Co2Ni, (001) film, about 10 Å thick ({100} on the underlying cubic axes) by DFT (PBEsol) => density of states within about 0.2 eV of the Fermi level 1.162 states/eV per atom, largest spin moment on one atom 1.910 μB
tetragonal Ta₃As(110) surface in #82, slab thickness = 14.5 Å by DFT (PBEsol) => density of states within about 0.2 eV of the Fermi level 0.721 states/eV per atom
rhombohedral SrNiSi₂(112̄0) surface in #160, slab thickness = 5.8 Å by DFT (PBEsol) => density of states within about 0.2 eV of the Fermi level 0.588 states/eV per atom
Cu5Sb in C2/m, (010) surface, 7.5 Å film by EV93 (remark: doubtful) => density of states within about 0.2 eV of the Fermi level 0.216 states/eV per atom
Hf3SSe2Te3 in R3, sheet, 1 layer by DFT (PBEsol) => density of states within about 0.2 eV of the Fermi level 0.246 states/eV per atom
orthorhombic Ti₂Cu₃Al(100) surface in #65, slab thickness = 8.3 Å by BEEF-vdW => density of states within about 0.2 eV of the Fermi level 0.810 states/eV per atom, spin polarisation near the Fermi level 11.33 %, largest spin moment on one atom 0.889 μB
orthorhombic Fe₅Ga in #65 by hybrid DFT (HSE06) => density of states within about 0.2 eV of the Fermi level 0.270 states/eV per atom, spin polarisation near the Fermi level -24.63 %, largest spin moment on one atom 3.029 μB
Ag₄SnSe₅, slab model of the (001) surface, ≈8 Å thick, Sn → Zr substitution at the outermost Sn sites by DFT-LDA (remark: doubtful) => density of states within about 0.2 eV of the Fermi level 0.568 states/eV per atom
Ta5Pt in C2/m, (110) surface, 6.3 Å film by hybrid DFT (HSE06) => density of states within about 0.2 eV of the Fermi level 0.609 states/eV per atom
tetragonal CaMnSb₂(100) surface in #129, slab thickness = 8.6 Å by hybrid DFT (HSE06) (remark: not the ground state) => density of states within about 0.2 eV of the Fermi level 0.242 states/eV per atom, spin polarisation near the Fermi level 55.54 %, largest spin moment on one atom 3.944 μB
rhombohedral NiAg₂Cu₄(112̄0) surface in #160, slab thickness = 4.0 Å by WC (remark: doubtful) => density of states within about 0.2 eV of the Fermi level 0.499 states/eV per atom, spin polarisation near the Fermi level -38.32 %
USiS in P4/nmm, (100) surface, 3.7 Å film by r2SCAN+SOC => density of states within about 0.2 eV of the Fermi level 0.753 states/eV per atom, largest spin moment on one atom 2.368 μB, largest orbital moment on one atom, in size 1.430 μB